DFT results

When a dangling bond of C3≡Si• type near the Al<sub>2</sub>O<sub>3</sub>/4H-SiC(0001) interface (0.8 Å into the 4H-SiC from interface 1, the Si face, (0001), of 4H-SiC against Al2O3, total charge 0, reaction: Si• + HF → Si-F + H) is calculated with r2SCAN+rVV10 (remark: one path at one site in one model; not checked against measurements), the reaction energy, ΔE is 0.12 eV. We ran transition-state theory on HSE06-D3(BJ)//r2SCAN+rVV10 on the reaction SiH2* → Si* + H2(g) (elimination from an adsorbed fragment; the group's H leaves with one of its own H atoms) bridging the two atoms of one dimer (Ge and Ge) on otherwise H-covered Si(001)-2×1, with its top layer of Ge (2.36 nm² cell) (remark: not checked against measurements; a higher saddle may lie on the way) and found that its log10 of the rate constant in s⁻¹ at 400 °C is 0.0, its log10 of the rate constant in s⁻¹ at 600 °C is 3.0, its log10 of the rate constant in s⁻¹ at 800 °C is 4.8 and its log10 of the rate constant in s⁻¹ at 1000 °C is 6.1. We ran HSE06 on the (V<sub>N</sub> + Fe<sub>Ga</sub>) complex in wurtzite gallium nitride (charge +3, spin 5/2, about C3v symmetry, nucleus: Ga with 4 N at 1.91 to 2.00 Å and 1 Fe at 2.71 Å, 2.71 Å from the atom with the most spin, mean of 3 alike) (remark: the isotropic part lacks core polarization) and found that its principal value of A(⁶⁹Ga) closest to zero is 0.58 MHz, its intermediate-magnitude principal value of the ⁶⁹Ga hyperfine tensor is 1.47 MHz and its ⁶⁹Ga principal hyperfine coupling constant (largest in magnitude) is 3.85 MHz. When the aqueous cleavage of the Si-H bond of Si(OSiH3)3-H (a cluster model of silicon's native oxide) by HF2⁻ with NH4⁺ (3 additional explicit water molecules, 1 M preassociated etchant, associative pathway) is calculated with ωB97M-V/C-PCM//B3LYP-D4 (remark: this method missed its lab check; the change with temperature is unreliable), the log10(k<sub>Eyring</sub>/s⁻¹) per bond at 80 °C with 1 mol/L pre-associated etchant is -1.2. When the (O<sub>i</sub> + Al<sub>Ga</sub>) complex in monoclinic gallium oxide (charge 0, on the Ga site with 6 O at 1.94 to 2.07 Å and the O site with 3 Ga at 1.84 to 1.94 Å, atom: O with 1 O at 1.46 Å and 1 Ga at 1.92 Å, part of the defect) is calculated with r2SCAN ΔSCF (remark: such values missed their lab check), the O 1s core-level binding energy shift relative to the average over O sites in the perfect crystal is 1.10 eV, the initial-state contribution to the O 1s core-level shift relative to the average over O sites in the perfect crystal is 0.97 eV and the screening contribution to the O 1s binding-energy shift vs. the oxygen site average in the pristine crystal is 0.13 eV. We ran r2SCAN molecular dynamics on the recoil ejection of F from the surface of initially bare W(110), then modified (added F: 7.1 per nm²) (kick along the outward normal to the F atom, which has 2 F-W bonds to the surface and is outermost, 0.85 nm² cell at 0 K, one trajectory after a recoil of 5.525 eV) and found that its peak retarding force on the recoiling fluorine atom is 2.94 eV/Å, its displacement of F along the outward surface normal at the maximum restoring force is 0.62 angstrom, its polar emission angle as the F comes clear of the surface is 4 °, its surface-parallel component of the F kinetic energy at escape is 0.01 eV, its slab KE as F clears the surface is 0.13 eV and its greatest atomic displacement in the substrate at the instant the recoiling F escapes is 0.09 angstrom. We ran ωB97M-V//r2SCAN+rVV10 on Ta(NMe2)5 adsorbed on bare monoclinic ZrO2(-111) (intact molecule, surface coverage 0.75 nm^-2) (remark: not checked against measurements; partly dissociated, with a bond stretched by over 18%) and found that its binding energy to the surface (negative if bound) is -2.74 eV. We ran r2SCAN on an In atom (bonded to 5 O and 1 H; to 6 O without the defect; 2.09 Å from the defect) at an O vacancy holding two H (charge +2; as one H on metal and a hydroxyl; the missing O was bonded to 3 In; nearest metals In at 2.0 Å, In at 2.3 Å, In at 2.6 Å, In at 2.9 Å and In at 3.3 Å) in amorphous In-Ga-Zn oxide (In:Ga:Zn = 5:1:6) (remark: not checked against measurements; a learned potential made the glass; without the cell's charged background, about 0.2 eV higher per unit of positive charge; with the core hole its sign may differ) and found that its In 1s BE shift (initial state only) vs. mean In BE of the defect-free film is 0.19 eV and its initial-state indium 1s core-electron binding energy minus that of the same atom without the defect is 0.48 eV. When the Mo(110) surface reaction step MoO<sub>2</sub>F<sub>2</sub>(s) + AlH<sub>2</sub>(s) → AlH<sub>2</sub>F(s) + MoO<sub>2</sub>F(s), with (s) denoting an adsorbed surface species is calculated with optB88-vdW//rev-vdW-DF2 (remark: this method puts whole depositions too far uphill), the reaction energy with each species adsorbed separately is -1.05 eV. When the reaction Ni* + 2 Cl* + H(Me2amd)(g) → Ni vacancy + NiCl(Me2amd)(g) + HCl(g) (Me2amd = N,N'-dimethylacetamidinate) at a top Ni atom (originally bonded to 5 Cl) on NiCl<sub>2</sub>(10-14) (1.44 nm^2 surface supercell) is calculated with RPBE//r2SCAN+rVV10 (remark: r2SCAN+rVV10 missed its lab check on which materials etch), the net reaction energy per atom removed is 1.62 eV. When the N + Sn system (two neutral atoms in free space) (lowest of the calculated electronic states) is calculated with scalar-relativistic r2SCAN, the energy gap between the two lowest electronic configurations found at 0.45 Å is 0.29 eV, the energy gap between the two lowest electronic configurations found at 0.7 Å is 0.01 eV, the energy gap between the two lowest electronic configurations found at 0.8 Å is 0.68 eV, the energy gap between the two lowest electronic configurations found at 0.9 Å is 0.48 eV, the energy gap between the two lowest electronic configurations found at 1 Å is 0.45 eV and the energy gap between the two lowest electronic configurations found at 1.8 Å is 0.31 eV. We ran r2SCAN on an O atom (bonded to 1 In and 3 Zn; to 1 In and 4 Zn without the defect; 3.79 Å from the defect) at interstitial H (charge -1; as a hydroxyl; nearest metals In at 2.4 Å, Zn at 2.5 Å, Zn at 2.6 Å, Zn at 2.8 Å and Zn at 2.9 Å) in amorphous indium zinc oxide with an atomic In:Zn ratio of 1:3 (remark: not checked against measurements; a learned potential made the glass; it may ionize in a larger cell; metals trap two of the electrons, and in HSE06 such forms are almost never as stable as charge +1; includes a lasting rearrangement of the glass; without the cell's charged background, about 0.2 eV higher per unit of positive charge; with the core hole its sign may differ) and found that its O 1s BE shift (initial state only) vs. mean O BE of the defect-free film is -0.64 eV and its initial-state oxygen 1s core-electron binding energy minus that of the same atom without the defect is -0.15 eV. We ran HSE06 on an O vacancy in a stack of orthorhombic Hf0.5Zr0.5O2 between W(001) electrodes with 6.0 more O per nm² (o-Hf<sub>0.5</sub>Zr<sub>0.5</sub>O<sub>2</sub>, interface 1, distance to outer electrode plane 4.6 Å, first shell 2 Hf + 1 Zr, 7.5×10¹³/cm²) (remark: one site in one model) and found that its charge state adopted at the electrode's Fermi energy is 2 e, its Bader electrons gained by the electrode from the defect is 0.77 and its min. Hf-Zr dist. across vacancy is 3.83 angstrom. We ran r2SCAN + Landauer transport on the fcc-Cu(111)/CsCl-structured RuSi(110) heterointerface (stacking from bottom to top, 20:9 coincidence cell, strain ≤ 1.1%, close-packed rows rotated by 14° from one crystal to the next) (remark: this method missed its lab check on sharp joins of pure metals; an idealized interface) and found that its resistance–area product (RA) is 3.56 fΩ m², its mean reflection coefficient for electrons arriving from the bottom Cu layer is 82.7 %, its ⟨R⟩ from the top RuSi side is 55.0 % and its specific Landauer conductance (per unit area) is 0.1932 ×10¹⁵ S/m². When the reaction Si-H + CH3OH → Si-OCH3 + H2 of one molecule with one Si-H bond in hydrogenated amorphous silicon nitride (SiN:H) with 20% H (modelled as Si44N62H26) (at one 1.47 Å bond picked as typical, with the attacked Si bonded to H at 1.47, N at 1.69, N at 1.70 and N at 1.71 Å, and the leaving H to 1 Si) is calculated with PBE0-D3(BJ) on r2SCAN+rVV10 geometries (remark: the glass is a bond-switching model), the calculated Γ-point band gap of the cell before the molecule is introduced is 5.20 eV, the calculated E<sub>g</sub>(Γ) of the cell in the reactant complex is 5.19 eV, the calculated transition-state band gap at Γ is 5.24 eV and the calculated band gap E<sub>g</sub> of the simulation cell (Γ point, product) is 5.25 eV. When an O atom (bonded to 2 In and 1 Ga; 3.15 Å from the defect) at an O vacancy (charge 0; the missing O was bonded to 2 In and 1 Ga; nearest metals Ga at 1.6 Å, In at 2.0 Å, In at 2.2 Å, Ga at 3.0 Å and In at 3.5 Å) in amorphous indium gallium oxide with an atomic In:Ga ratio of 3:1 is calculated with r2SCAN (remark: not checked against measurements; a learned potential made the glass; with the core hole its sign may differ), the O 1s BE shift (initial state only) vs. mean O BE of the defect-free film is 0.10 eV and the initial-state oxygen 1s core-electron binding energy minus that of the same atom without the defect is -0.11 eV.